- orthorhombic Ca₃Ga₂As₄ in Pnnm: DFT (r2SCAN) ΔH_f -1.04 eV/atom